Simulation summary

transition-state theory on rev-vdW-DF2//r2SCAN+rVV10 run on bare Ru(0001), (benzene)(1,3-cyclohexadiene)ruthenium adsorbed on a full inhibitor layer of butanethiol (bound by BuSH → C4H9S* + ½ H2; 5.7 per nm²), 1.57 nm² cell, gas at 10 Pa (remark: not checked against measurements; with estimated vibrations) finished: log₁₀ of the equilibrium fractional surface coverage of the undissociated molecule at 250 °C, reactions excluded = -10.2
transition-state theory on rev-vdW-DF2//r2SCAN+rVV10 run on amorphous Si3N4 with 4.3 NH2 and 4.3 NH per nm², B2H6 adsorbed, 1.16 nm² cell, gas at 10 Pa (remark: not checked against measurements; one patch of a glass that a learned potential made; the slab has a lower form) finished: log₁₀ of the equilibrium fractional surface coverage of the undissociated molecule at 250 °C, reactions excluded = -7.6
transition-state theory on optB88-vdW//r2SCAN+rVV10 run on methylated a-SiO2 representing SiOCH, with surface densities of 2.8 nm⁻² for Si-CH3 and 1.4 nm⁻² for OH, (1,3-cyclohexadiene)(p-cymene)ruthenium adsorbed on a full inhibitor layer of bis(dimethylamino)dimethylsilane (bound by SiMe2(NMe2)2 + H* → SiC4H12N* + C2H7N; 0.7 per nm²), 1.45 nm² cell, gas at 10 Pa (remark: not checked against measurements; one patch of a glass that a learned potential made; the slab may have a lower form; with estimated vibrations) finished: log₁₀ of the equilibrium fractional surface coverage of the undissociated molecule at 250 °C, reactions excluded = -5.0
transition-state theory on rev-vdW-DF2//r2SCAN+rVV10 run on bare (100) face of TiN, HfCl4 adsorbed on a full inhibitor layer of acetylacetone (enol) (bound by Hacac → C5H7O2* + ½ H2; 3.4 per nm²), 1.78 nm² cell, gas at 10 Pa (remark: not checked against measurements; with estimated vibrations) finished: log₁₀ of the equilibrium fractional surface coverage of the undissociated molecule at 250 °C, reactions excluded = -10.3
transition-state theory on ωB97M-V//r2SCAN+rVV10 run on hydroxylated ZrO2(-111) in the monoclinic phase, with 4.5 bridging OH/nm², MoO2Cl2 adsorbed on a full inhibitor layer of (dimethylamino)trimethylsilane (bound by SiMe3(NMe2) + H* → SiC3H9* + C2H7N; 3.0 per nm²), less one molecule per cell,, 1.33 nm² cell, gas at 10 Pa (remark: not checked against measurements; with estimated vibrations) finished: log₁₀ of the equilibrium fractional surface coverage of the undissociated molecule at 400 °C, reactions excluded = -0.6
transition-state theory on optB88-vdW//r2SCAN+rVV10 run on a-WO3 with 4.1 OH/nm² (W native oxide model), HfCl4 adsorbed on a full inhibitor layer of (dimethylamino)trimethylsilane (bound by SiMe3(NMe2) + H* → SiC3H9* + C2H7N; 2.7 per nm²), 1.46 nm² cell, gas at 10 Pa (remark: not checked against measurements; one patch of a glass that a learned potential made; with estimated vibrations) finished: log₁₀ of the equilibrium fractional surface coverage of the undissociated molecule at 250 °C, reactions excluded = -8.2
transition-state theory on optB88-vdW//r2SCAN+rVV10 run on bare C54-phase TiSi2(001), ethanol adsorbed, 1.57 nm² cell, gas at 10 Pa (remark: not checked against measurements; the slab has a lower form) finished: log₁₀ of the equilibrium fractional surface coverage of the undissociated molecule at 250 °C, reactions excluded = -1.2
transition-state theory on optB88-vdW//r2SCAN+rVV10 run on OH-terminated amorphous Al2O3 (7.2 OH nm⁻²), dicarbonyl(methylcyclopentadienyl)(nitrosyl)molybdenum adsorbed on a full inhibitor layer of acetylacetone (enol) (bound by Hacac + OH* → C5H7O2* + H2O; 3.6 per nm²), less one molecule per cell,, 1.11 nm² cell, gas at 10 Pa (remark: not checked against measurements; one patch of a glass that a learned potential made; the slab has a lower form; with estimated vibrations) finished: log₁₀ of the equilibrium fractional surface coverage of the undissociated molecule at 250 °C, reactions excluded = -6.5